## MoSbAs (space group Cmc2_1)
vdW-DF3-opt2 results
remark: doubtful: it includes the strain energy of another functional's geometry
E_f: 0.0 eV atom⁻¹

## L12 CrPt3
WC results
net spin moment: 0.7 μB/atom
measured: saturation moment per atom 0.545 μB (Cu3Au type, 0 K, ordered state)